When C12H11Br2CuN3 in P21 is calculated with r2SCAN+rVV10, the elastic constant C11 is 19.4 GPa, the elastic constant C12 is 11.9 GPa, the elastic constant C13 is 10.2 GPa, the elastic constant C22 is 13.4 GPa, the elastic constant C23 is 6.6 GPa and the elastic constant C33 is 24.6 GPa. We ran r2SCAN+U on AgCoF3 in C2/m and found that its elastic constant C46 is 4.0 GPa.